First-principles data

With r²SCAN+rVV10, we obtain for the band of the rock of CH3 bonded to N (mixed with the antisymmetric deformation of CH3 bonded to N; Si-N stretch of N bonded to two C and Si; the highest in wavenumber of 4 such; one mode per cell) at the reacting site after the step O-H* + SiMe2(NMe2)2 → O-SiMe(NMe2)2* + CH4 on amorphous SiO2 with 4.1 OH per nm² (1.5 nm² cell) (remark: not checked against measurements; one small patch, and a learned potential made the glass; the product may have lower forms) an infrared intensity (per cell, field normal to the surface) of 5.0 km/mol.